| Compound | Space group | Functional | Energy of formation [eV per atom] |
|---|---|---|---|
| monoclinic Zn2Sn2Sb3As | C2, monoclinic | r2SCAN+rVV10 | -0.11 |
| TiNb2Te6 | P-31m | r2SCAN+rVV10 | -0.60 |
| WMoO2S2 | Pmc21 | r2SCAN+rVV10 | -1.43 |
| rhombohedral FeCoBe8AlSi | R3m, rhombohedral | DFT (r2SCAN) | -0.24 |
| monoclinic CuNi5S4 | C2, monoclinic | DFT (PBEsol) | -0.40 |
| MnSnGeO6 | P42nm | r2SCAN+U | -1.87 |
| cubic Zr4Pd4Sn3Sb | P-43m, cubic | DFT (r2SCAN) | -0.83 |
| hexagonal V3MoN4 | P-6m2, hexagonal | DFT (r2SCAN) | -1.15 |